## Ba4Nb25O40 in P2/m
DFT-r2SCAN results
E_form: -2.7 eV per atom

## Cs2Cu2ThSe4 in C2/m
r2SCAN+rVV10 results
valence-band separation Ev1 − Ev2: 0.17 eV

## scandium palladium arsenide ScPdAs in No. 189
DFT-r2SCAN results
lightness (L*): 75
a* coordinate in CIELAB color space: -5
color parameter b*: 6
chroma in the CIE L*a*b* colour space: 7

## strontium calcium gallium silicide SrCaGa₂Si₂ in No. 194
DFT-r2SCAN results
free-carrier plasma energy without interband screening: 3.95 eV
lowest principal unscreened plasma frequency: 3.32 eV
energy of the lowest plasmon mode: 13.17 eV
absorptance averaged over the solar spectrum in the opaque limit: 57 %
light transmittance τv of a 10 nm layer: 33 %
spectral extent of optical hyperbolicity: 0.00 eV

## Y₄MgAg₂Au intermetallic in No. 166
DFT-r2SCAN results
reflectance at 450 nm: 43 %
reflectance at 550 nm: 46 %
reflectance at 633 nm: 49 %
reflectance at 650 nm: 50 %

## C₈H₈BrNO₂ in No. 4
r2SCAN+rVV10 results
average net Bader charge per C atom: 0.31 e
average net Bader charge per H atom: 0.17 e
average net Bader charge per O atom: -1.20 e
average net Bader charge per N atom: -1.28 e
average net Bader charge per Br atom: -0.10 e

## BaSrPd2P2 in P-3m1
DFT-r2SCAN results
ε2^inter(0.5 eV): 0.57
ε2^inter(0.75 eV): 7.3
ε2^inter(1 eV): 22
ε2^inter(1.25 eV): 10
ε2^inter(1.5 eV): 6.5
ε2^inter(2 eV): 5.2

## Ca3Co2Ga3 in C2/m
DFT-r2SCAN results
g(EF): 0.44 per eV per atom

## FeB-type EuCu
DFT-r2SCAN results
rigidity modulus: 17.7 GPa
tensile modulus: 46.0 GPa
Poisson ratio: 0.30
mass density: 7.22 g/cm3
inverse volume compressibility: 37.3 GPa
universal elastic anisotropy index: 0.21

## barium silver selenide BaAgSe₂ in No. 123
r2SCAN+rVV10 results
silver 4d occupation number per atom: 9.7
mean energy of the filled silver 4d states measured from the Fermi level: -4.11 eV
barium 5p occupation number per atom: 6.0
mean energy of the filled barium 5p states measured from the Fermi level: -12.31 eV
selenium 4p occupation number per atom: 5.1
mean energy of the filled selenium 4p states measured from the Fermi level: -1.80 eV

## cubic double perovskite Sr₂GaSbO₆
r2SCAN shifted to the HSE06 gap results
direct absorption edge (α = 10 μm⁻¹): 5.53 eV
linear absorption coefficient (direct transitions, 589 nm): 0.00 per μm
maximum theoretical PV efficiency for a 0.5-micrometer-thick absorber (direct absorption only): 0.2 %

## CuMnInSe3 in Cm
DFT-r2SCAN results
average spin moment ms per Mn site including the moments it induces: 4.93 Bohr magnetons

## TaRhPd in Cmcm
DFT-r2SCAN results
plasma frequency: 3.36 eV
√⟨v_F²⟩: 4.93 ×10⁵ m/s
λ × ρ0: 23.0 ×10⁻¹⁶ Ω m²
smallest intraband plasma frequency: 1.58 eV
Drude plasma energy (maximum over directions): 4.52 eV
product of resistivity and electron mean free path along the most favourable axis: 12.2 ×10⁻¹⁶ Ω m²

## sodium plutonium oxide Na₆PuO₆ in No. 148
DFT-r2SCAN results
dNN(Pu–O): 2.09 Å
dNN(Na–O): 2.29 Å

## Cu₂AgSn intermetallic in No. 225
DFT-r2SCAN results
copper 3d occupation number per atom: 9.8
mean energy of the filled copper 3d states measured from the Fermi level: -3.36 eV
silver 4d occupation number per atom: 9.8
mean energy of the filled silver 4d states measured from the Fermi level: -5.45 eV
tin 5s occupation number per atom: 1.6
mean energy of the filled tin 5s states measured from the Fermi level: -8.10 eV

## Ag2Au5Zn2In in P4/mbm
DFT-r2SCAN results
E_form: -0.1 eV per atom

## calcium titanium tungsten oxide CaTi₂WO₈ in No. 12
DFT-r2SCAN results
Eg (r2SCAN, no SOC): 2.38 eV

## ZrTiBi intermetallic in No. 63
DFT-r2SCAN results
g(EF): 0.52 per eV per atom

## Ba₄Cu₃O₆Se in No. 229
DFT-r2SCAN results
E_form: -1.9 eV per atom

## lithium lanthanum plutonium sulfide LiLa₂PuS₅ in No. 36
DFT-r2SCAN results
size of the spin moment per plutonium atom with spin-orbit interaction included: 4.42 Bohr magnetons

## Nb5Cu in Cmmm
DFT-r2SCAN results
free-carrier plasma energy without interband screening: 5.28 eV
lowest principal unscreened plasma frequency: 4.92 eV
energy of the lowest plasmon mode: 14.32 eV
plasmonic figure of merit −ε′/ε″ at 633 nm: 0.41
absorptance averaged over the solar spectrum in the opaque limit: 32 %
light transmittance τv of a 10 nm layer: 17 %

## Y2Pt3Al4Ge in P-4m2
DFT-r2SCAN results
real part of the dielectric function at 633 nm: -4.9
absorptive part ε2 of the complex permittivity for 633 nm light: 17

## barium scandium tantalum oxide Ba₃ScTa₂O₉ in No. 164
DFT-r2SCAN results
g(EF): 0.21 per eV per atom

## Ca2InGaF8 in P2/m
DFT-r2SCAN results
K0: 54 GPa

## TlMoO₂(PO₄) in No. 70
DFT-HSE06 results
theoretical electronic band gap: 3.8 eV

## BaCdAs₂O₇ in No. 2
DFT-r2SCAN results
rigidity modulus: 27.3 GPa
tensile modulus: 71.8 GPa
Poisson ratio: 0.32
mass density: 5.27 g/cm3
inverse volume compressibility: 62.9 GPa
universal elastic anisotropy index: 1.1

## barium nickel plutonium oxide BaNiPuO₆ in No. 14
r2SCAN+U results
n-type DOS effective mass: 3.1 mₑ
conduction-band effective DOS at room temperature: 1.4e+20 per cm³
energy of the next same-spin conduction band above the lowest conduction band: 0.00 eV
energy of the opposite-spin conduction band minimum above the CBM: 0.65 eV
hole effective mass: 11 mₑ
mdh*: 7.7 mₑ

## lanthanum zinc phosphide LaZn₃P₃ in No. 176
r2SCAN + spin-orbit coupling results
valence-band spin splitting: 0.00 meV
k-linear spin-splitting coefficient of the valence band: 0.00 eV Å
energy separation of the spin-split conduction bands: 0.00 meV
spin-splitting parameter α of the conduction band: 0.00 eV Å

## Ba₂Au₂Al intermetallic in No. 12
DFT-r2SCAN results
N(EF) with SOC: 0.60 per eV per atom

## BiFe₂CmO₆ in No. 26
r2SCAN+U results
dNN(Fe–O): 2.01 Å
dNN(Bi–O): 2.27 Å
dNN(Cm–O): 2.33 Å

## yttrium selenide YSe₃ in No. 63
r2SCAN+rVV10 results
rigidity modulus: 31.7 GPa
tensile modulus: 80.0 GPa
Poisson ratio: 0.26
mass density: 5.86 g/cm3
inverse volume compressibility: 49.0 GPa
universal elastic anisotropy index: 2.6

## NaCm(SeO4)2 in P-1
DFT-r2SCAN results
volume per atom: 14 A^3/atom